Calculated properties

Compound & Symmetry & System & Functional & Remark & Principal ¹³C hyperfine coupling constant of smallest magnitude [MHz] & ¹³C hyperfine tensor eigenvalue with the second-largest absolute value [MHz] & ¹³C hyperfine tensor eigenvalue with the largest absolute value [MHz] & Core contribution to A_iso(¹³C) [MHz] \\
\hline
4H-SiC & #186 & Al incorporated on the Si sublattice, 4H polytype, charge 0, spin 1/2, on the hexagonal site of Si, about C1 symmetry, nucleus: C with 4 Si at 1.89 to 1.90 Å, 6.07 Å from the atom with the most spin & HSE06 & the cell is far too small for this state; sensitive to the k-mesh; rough, as it's sensitive to the k-mesh & -1.80 & -1.83 & 14.8 & -6.40 \\
cubic diamond (C) & - & F on a lattice site, charge 0, spin 3/2, about C3v symmetry, nucleus: C with 4 C at 1.48 to 1.56 Å, 1.48 Å from the atom with the most spin, mean of 6 alike & HSE06 & a state with opposed spins is lower; not HSE06's ground state & -8.86 & -10.0 & -10.7 & 1.17 \\